Simulation summary

When a single Rh adatom on α-cristobalite SiO2(101) with 2.4 OSiMe3 and 2.4 OH per nm² (no chemical reaction with the support) is calculated with r²SCAN+rVV10 (remark: this method missed its lab check; an atom lies within the surface; rests on an intact structure that is metastable against reacting with the surface), the energy released on adsorbing a free atom from vacuum (positive if exothermic) is 1.76 eV. When the La_C defect in 4H-SiC (4H, C(h) site, q = -1, La off-center, no phonon–carrier scattering, defect density 1e20 cm⁻³, orientational average) is calculated with HSE06 (partly with r²SCAN force constants) + T-matrix and Boltzmann transport (remark: the same calculation in r2SCAN missed its lab check on dopants that give free carriers; from a small supercell, whose images affect the defect strongly), the lattice thermal conductivity at room temperature with defect scattering from the mass difference only is 154 W/m·K. When ruthenium in place of an titanium atom in amorphous Ti35Al15N50 (arithmetic mean over sites) is calculated with DFT (r2SCAN) (remark: not checked against measurements; a learned potential made the glass), the substitutional formation energy referenced to bulk Ru and bulk Ti is 3.23 eV. We ran scalar-relativistic MP2 on the Ne–As pair (neutral atoms, isolated) (ΔE = E_pair − ΣE_atom, lowest electronic state identified) (remark: not checked against measurements) and found that its interaction energy at a separation of 0.15 Å is 10969.9 eV, its interaction energy at a separation of 0.2 Å is 6329.8 eV, its interaction energy at a separation of 0.25 Å is 4053.6 eV, its interaction energy at a separation of 0.3 Å is 2663.7 eV, its interaction energy at a separation of 0.35 Å is 1806.0 eV and its interaction energy at a separation of 0.4 Å is 1263.7 eV. When the Σ41 (443)[1-10] symmetric tilt grain boundary in fcc Al is calculated with LAK + Landauer transport (remark: the same calculation in r2SCAN missed its lab check), the area-specific resistance is 0.344 fΩ m², the average electron reflection coefficient is 32.0 % and the ballistic Landauer conductance per unit area is 0.9294 ×10¹⁵ S/m². We ran rev-vdW-DF2 on MoAl3 intermetallic (C2/m) and found that its closest Al–Al separation is 2.635 Å and its d_min(Al-Mo) is 2.571 Å. We ran DFT (r2SCAN) on an O atom (neighbours Zn at 2.02 Å (which has 5 O), Zn at 2.04 Å (4 O), In at 2.11 Å (4 O), Zn at 2.19 Å (6 O); 2.56 Å from the defect) at interstitial H (charge -1; as H on metal; nearest metals Zn at 1.7 Å, In at 1.8 Å, Zn at 2.6 Å, Ga at 3.2 Å and Zn at 3.2 Å) in amorphous InGaZnO_x (In/Ga/Zn molar ratio 1/1/4) (remark: not checked against measurements; a learned potential made the glass; usually not the lowest form at this charge; without the cell's charged background, about 0.2 eV higher per unit of positive charge; with the core hole its sign may differ) and found that its initial-state O 1s core-level binding energy shift relative to the O average in the defect-free film is -0.74 eV and its O 1s binding energy shift without final-state effects, relative to the same atom in the absence of the defect is -0.54 eV. We ran optB88-vdW//rev-vdW-DF2 on Rh(CH3C(O)CC(CH3)O)(CO)2(ad) → Rh(CO)2(ad) + CH3C(O)CC(CH3)O(ad) on RhAl(110) (Al/Rh termination) (remark: this method puts whole depositions too far uphill) and found that its energy change of the surface reaction, each species adsorbed on its own is -0.47 eV. When an O atom (bonded to 1 In, 1 Ga and 1 Zn; 2.80 Å from the defect) at an O vacancy holding one H (charge +1; as H on metal; the missing O was bonded to 1 In, 2 Ga and 1 Zn; nearest metals Ga at 1.8 Å, Ga at 2.1 Å, In at 2.2 Å, Zn at 2.4 Å and Zn at 3.6 Å) in amorphous InGaZnO_x (In/Ga/Zn molar ratio 1/2/1) is calculated with DFT (r2SCAN) (remark: such values missed their lab check; a learned potential made the glass), the ¹⁷O quadrupole coupling constant (C_Q) is 4.89 MHz and the asymmetry η_Q of the quadrupole coupling tensor is 0.53. We ran DD-r²SCAN on the Se_O defect in sapphire (Al2O3) (total magnetic moment 1 μB for q = +3 and 0 μB for q = +2, metastable configuration at q = +3) (remark: one charge is never the lowest (negative U); such values missed their lab check) and found that its emission FWHM at 0 K for electron capture in charge state +3 is 0.76 eV. We ran rev-vdW-DF2 on Si-terminated TiSi(210) (lattice constants b < c < a) with adsorbed CH2CH and found that its shortest C-Si distance (adsorbate C, surface Si) is 1.89 Å, its shortest C-Ti distance (adsorbate C, surface Ti) is 2.28 Å, its shortest H-Ti distance (adsorbate H, surface Ti) is 2.04 Å, its r_max(C–H), adsorbate-internal bonds is 1.14 Å and its internal C-C bond length of the adsorbate is 1.42 Å. We ran r²SCAN+rVV10//rev-vdW-DF2 on the reaction SiH2Cl2* → SiHCl2* + H* on Si-terminated CoSi2(111) precovered with 6.3 CH2CHCH2 per nm² (lateral cell area: 1.12 nm²) (remark: the same calculation in rev-vdW-DF2 missed its lab check on clean surfaces' barriers; the surface itself rearranges; the search may have missed a lower arrangement of the layer; the barrier may be too low, as DFT didn't follow the whole path; a lower path may have been missed) and found that its E_TS − E_IS, with the adsorbed reactant as initial state is 2.31 eV and its energy of the activated complex relative to the reactant in the gas phase is 1.88 eV.